We ran PBE+U on rhombohedral Co2CaC2O7 (space group R32, #155) and found that its maximum local spin moment is 2.590 μ_B.
When a sheet of InGaSe2 (on the lattice of InGaS2) is calculated with r2SCAN, the average electron effective mass is 0.48 m₀.
We ran PBE+U on orthorhombic VPbY3O8 (space group Cmcm, #63) and found that its maximum local spin moment is 0.000 μ_B.
When Pb2TiSnO6 (space group Pmm2) (+1% uniaxial strain along [100]) is calculated with r2SCAN, the directional harmonic mean hole mass ⟨1/m_h*⟩⁻¹ is 0.599 m₀, the strain-induced change in total energy is 0.781 meV per atom and the uniaxial stress (tension positive) is 1.890 GPa.
We ran PW91 on Ga4AlAs5 (space group Cm) (+2% uniaxial strain along [010], other dimensions held) (remark: doubtful: the gap is so narrow that the bands may be inverted) and found that its average electron effective mass is 0.02 m₀.
When monoclinic NiSrPO5 (space group C2, #5) is calculated with PBE+U, the ΔH_f is -2.4 eV atom⁻¹.
We ran Tersoff (force field) on 4H-SiC (space group P63mc) (+3.6% biaxial strain in the (0001) plane, other dimensions held) and found that its strain-induced change in total energy is 46.87 meV per atom and its direction-averaged in-plane stress σ_ip (positive for tension) is 18.62 GPa.
We ran PBE on monoclinic BiSnCuAu (space group P2/m, #10) (+1.6% uniaxial strain along [010]) and found that its longest Au–X distance (X = first-shell neighbor) is 2.970 Å.
We ran LDA on tetragonal indium bismuthide (space group P4/nmm, #129) (+1% biaxial strain in the (001) plane) (remark: doubtful: the k-mesh, or the interpolation on it, may be too coarse) and found that its ⟨v_F⟩ is 6.220 10⁵ m/s.
We ran PBEsol on WC-type molybdenum phosphide (+3.6% biaxial strain in the (0001) plane, other dimensions held) and found that its density of electronic states g(E) within roughly 0.2 eV on either side of the Fermi level is 0.477 states/eV per atom, its ⟨v_F⟩ is 5.318 10⁵ m/s, its strain-induced change in total energy is 51.97 meV per atom and its direction-averaged in-plane stress σ_ip (positive for tension) is 15.20 GPa.
We ran PBE on rhombohedral AlInSc2N4 (space group R3m, #160) (remark: doubtful: it includes the strain energy of another functional's geometry) and found that its ΔH_f is -1.1 eV atom⁻¹.
When rhombohedral Cu3AuOS (space group R3m, #160) (on the lattice of AgCu3OS) is calculated with PBE+U+D3(BJ), the computed smallest direct gap is 0.342 eV.
We ran PBEsol on orthorhombic lanthanum cobaltite (space group Imma, #74) (no spin) and found that its energy relative to the ferromagnetically initialized state is -12.51 meV per Co atom.
When tetragonal CoFeB2 (space group I-4m2, #119) is calculated with PBE, the ρ is 7.129 g/cm3, the average nearest-neighbor distance ⟨d_NN⟩ is 1.956 Å, the lattice constant a is 2.941 Å, the unit cell dimension c is 14.69 Å and the mean Co-site bond distance (CN = 7) is 2.112 Å.
When monoclinic InSc2YN4 (space group P2/m, #10) (-0.5% uniaxial strain along [001]) is calculated with r2SCAN, the average electron effective mass is 0.33 m₀.
We ran PBE on cubic AuMgN (space group F-43m, #216) and found that its density of electronic states g(E) within roughly 0.2 eV on either side of the Fermi level is 0.292 states/eV per atom and its ⟨v_F⟩ is 3.087 10⁵ m/s.
When orthorhombic ordered Sn0.5Si0.5O2 (space group C2221, #20) is calculated with MACE-MPA-0 (machine-learned potential), the Voigt–Reuss–Hill shear modulus is 19.84 GPa, the Hill-averaged Young's modulus is 44.29 GPa and the highest zone-center phonon frequency of the computed cell is 990.0 cm^-1.
When monoclinic ordered Sc0.5In0.5N (space group C2/m, #12) (+1% biaxial strain in the (001) plane) is calculated with LDA, the computed smallest direct gap is 1.329 eV.
When monoclinic ordered Hf0.25Ti0.75Si (space group Pm, #6) (Pm order with 30% unlike pairs) is calculated with PBE, the ΔH_f is -0.8 eV atom⁻¹.
When tetragonal ZrHfSr2O6 (space group P4mm, #99) is calculated with r2SCAN, the ρ is 6.381 g/cm3, the average nearest-neighbor distance ⟨d_NN⟩ is 2.205 Å, the lattice constant a is 5.836 Å, the unit cell dimension c is 4.133 Å and the mean Sr-site bond distance (CN = 4) is 2.834 Å.
We ran WC on CoNiAl2 (space group P2/m) (+0.75% biaxial strain in the (010) plane) and found that its density of electronic states g(E) within roughly 0.2 eV on either side of the Fermi level is 0.710 states/eV per atom, its ⟨v_F⟩ is 3.366 10⁵ m/s, its spin polarization around the Fermi energy is -34.28 % and its maximum local spin moment is 0.666 μ_B.
When tetragonal Au2O2Se (space group I4/mmm, #139) is calculated with MACE-MPA-0 (machine-learned potential) (remark: without LO-TO splitting), the highest Γ-point phonon frequency is 456 cm^-1.
When Ta3RuC2 (space group P63/mmc) is calculated with PBEsol, the atomic volume is 13 Å3/atom.
When trigonal InScYN3 (space group P-3m1, #164) (P-3m1 order with 0% unlike pairs) is calculated with PBE, the ρ is 6.142 g/cm3, the average nearest-neighbor distance ⟨d_NN⟩ is 2.341 Å, the lattice constant a is 3.343 Å and the unit cell dimension c is 16.24 Å.